DFT results

Ga2Zn4Mg (P-1)
functional: DFT (r2SCAN)
plasma frequency: 6.92 eV
rms Fermi velocity: 11.2 ×10⁵ m/s
resistivity times mean free path: 12.1 ×10⁻¹⁶ Ω m²
lowest plasma frequency: 5.50 eV
highest plasma frequency: 8.24 eV
resistivity times mean free path along best axis: 9.22 ×10⁻¹⁶ Ω m²

Ir2Ni8Mo (P-1)
functional: DFT (r2SCAN)
resistivity times mean free path along worst axis: 15.1 ×10⁻¹⁶ Ω m²
spin polarisation of current: 2 %

Zn5TiMg4 (P4/mmm)
functional: DFT (r2SCAN)
volume: 16.8 Å³ per atom

Ru4Zr5Sc (P4/mmm)
functional: DFT (r2SCAN)
elastic constant (C11): 295 GPa
elastic constant (C12): 81.5 GPa
elastic constant (C13): 86.3 GPa
elastic constant (C33): 145 GPa
elastic constant (C44): 66.1 GPa
elastic constant (C66): 56.3 GPa